Crystal; Space group; Case; Theory; Remark; Result
CdPbTe₂; No. 8; -; DFT-LDA; doubtful; formation energy from the elements -0.2 eV atom⁻¹
HgZnSe2; P3m1; at 1 GPa; r2SCAN0; -; calculated smallest direct gap 1.223 eV